At the PET-OMAD-S (machine-learned potential) level, ordered GaAl$_{0.5}$In$_{0.5}$NAs (#6) shows an incompressibility of 99 GPa. At the MACE-MPA-0 (machine-learned potential) level, La$_{2}$AgCuSi$_{2}$ (#187) shows an incompressibility of 66 GPa.